Li2Ni2B [Pbam, No. 55] by DFT-r2SCAN → share of the equilibrium shape on {001} 41 %
Rh2TlAs2 [I4/mmm, No. 139], face: (0 0 1) by DFT-PBEsol → share of the equilibrium shape on {001} 72 %
Na2Zr3As3S2 [I4/mmm, No. 139], face: (0 0 1) by r²SCAN+rVV10 → share of the equilibrium shape on {001} 49 %
Y2HfN2Se2 [I4_1/acd, No. 142], face: (0 0 1) by DFT-r2SCAN → share of the equilibrium shape on {001} 70 %
Sr2Ho3Ir4Ge10 [P4/mbm], face: (0 0 1) by DFT-r2SCAN → share of the equilibrium shape on {001} 1 %
Be4AsPI2 [I-42m, No. 121], face: (0 0 1) by r²SCAN+rVV10 (remark: with most of the surface rearranged) → share of the equilibrium shape on {001} 28 %
TlSr4O5 [I4/m, No. 87] by DFT-r2SCAN → share of the equilibrium shape on {001} 37 %
CsPtGa4Ge2 [P4/mmm], face: (0 0 1) by r²SCAN+rVV10 → share of the equilibrium shape on {001} 34 %